formula & space group & method & B_0 [GPa] \\
\hline
gallium vanadate & Cmcm, orthorhombic & r2SCAN+U & 112 \\
RaSr2PbTe4 & Cmmm, orthorhombic & r2SCAN+rVV10 & 37 \\